Calculations on the reaction O-H* + SiMe2Cl2 → O-SiMe2Cl* + HCl (first ligand exchange) on α-cristobalite SiO2(101) with 4.9 single silanols per nm² (1.63 nm² cell) with RPBE//r2SCAN+rVV10 (remark: not checked against measurements) yield an adsorption energy before reaction (negative if bound) of 0.14 eV, a reaction energy (from the separated reactants to the separated products) of -0.01 eV, a reaction energy (from the separated reactants to the separated products, at the best site found) of -0.03 eV, a reaction energy (from the separated reactants to the adsorbed products, before desorption) of 0.28 eV and a desorption energy of the gaseous product of -0.29 eV.